[HSEsol] rhombohedral CuInAu₂Sn₂ (R3m): DOS within ~0.2 eV of EF = 0.275 states/eV per atom
[DFT (PBEsol)] Si2CSn (Fmm2), +3.6% biaxial strain in the (001) plane: cell volume per atom = 19 Å³ per atom
[r2SCAN meta-GGA] tetragonal HfTaZn₂ (P4/mmm): DOS within ~0.2 eV of EF = 0.549 states/eV per atom, mean Fermi velocity ⟨vF⟩ = 4.768 10⁵ m/s, orientationally averaged unscreened plasma frequency = 4.963 eV, basal-plane Drude plasma energy ħω_p = 5.466 eV, c-axis unscreened plasma energy = 3.760 eV, ρ × λ (directional average) = 11.40 10⁻¹⁶ Ω m²
[HSE06 hybrid DFT] hexagonal KGeSb (P6₃mc): me* = 0.08 m₀